{"formula": "trigonal PbZnNP", "sg": "P3m1, No. 156", "case": "(11-20) surface, film thickness 7.5 Å", "xc": "GGA-PBEsol", "mean nearest-neighbour distance [Å]": 2.105, "z_max − z_min of the slab's atomic positions [Å]": 6.721, "minimum nearest-neighbour distance [Å]": 1.930}
{"formula": "rhombohedral ordered CaSe0.5Te0.5", "sg": "R3m, No. 160", "case": "(11-20) surface, film thickness 4.7 Å", "xc": "r²SCAN", "mean nearest-neighbour distance [Å]": 2.798, "z_max − z_min of the slab's atomic positions [Å]": 3.012, "minimum nearest-neighbour distance [Å]": 2.735}
{"formula": "rhombohedral ordered Mg0.25Cd0.25Zn0.5S", "sg": "R3m, No. 160", "case": "(11-20) surface, film thickness 9.8 Å", "xc": "GGA-PBEsol", "mean nearest-neighbour distance [Å]": 2.329, "z_max − z_min of the slab's atomic positions [Å]": 8.554, "minimum nearest-neighbour distance [Å]": 2.238}
{"formula": "cubic hafnium oxysulfide", "sg": "P213, No. 198", "case": "(001) surface, film thickness 8.4 Å", "xc": "GGA-PBEsol", "mean nearest-neighbour distance [Å]": 2.135, "z_max − z_min of the slab's atomic positions [Å]": 6.962, "minimum nearest-neighbour distance [Å]": 1.896}